Computed values

Within r²SCAN, Pa<sub>2</sub>Pu<sub>2</sub>S<sub>7</sub> [Cm] is found to have a Pa–S nearest-neighbor distance of 2.72 Å and a Pu–S nearest-neighbor distance of 2.78 Å.

YPtSn<sub>3</sub> [I4mm] was studied in r²SCAN, where its ω<sub>p</sub> equals 4.08 eV, its rms electron group velocity at E<sub>F</sub> equals 8.37 ×10⁵ m/s, its electrical resistivity times electron MFP equals 25.1 ×10⁻¹⁶ Ω m², its lowest plasma frequency ω<sub>p</sub> equals 2.33 eV, its largest principal value of ω<sub>p</sub> equals 4.72 eV and its electrical resistivity times electron mean free path (ρ·λ) for transport along the best axis equals 18.9 ×10⁻¹⁶ Ω m².

GeSb<sub>4</sub>Se<sub>4</sub> [P-3m1] was studied in r2SCAN+rVV10, where its imaginary part of the interband dielectric function at 3 eV equals 25 and its imaginary part of the interband dielectric function at 5 eV equals 5.0.

Within r²SCAN, La<sub>2</sub>PdO<sub>2</sub> [I4/mmm] is found to have a stiffness matrix element C<sub>11</sub> of 135 GPa, a stiffness matrix element C<sub>12</sub> of 40.3 GPa, a stiffness matrix element C<sub>13</sub> of 33.6 GPa, a stiffness matrix element C<sub>33</sub> of 104 GPa, a stiffness matrix element C<sub>44</sub> of 6.6 GPa and a stiffness matrix element C<sub>66</sub> of 49.6 GPa.